Simulation summary

Crystal; Space group; Case; Functional; Remark; Result
RbC2N3; -; slab cut parallel to the (100) plane, approx. thickness 9 Å, P instead of the outermost N; DFT-PBEsol; -; E_vac − E_CBM 2.36 eV
Al4GaP5; Imm2; -; DFT-PBEsol; -; mean atomic volume 20.4 Å³/atom
SnSiO4; Pmn21; -; GW (G₀W₀@PBE); -; calculated band gap E_g 3.99 eV
Ti3CN2; P-3m1; neutral Ti vacancy (next to 3 C and 3 N), 24-atom cell, from the pure elements; revPBE; doubtful: it includes the strain energy of another functional's geometry; E_f 5.08 eV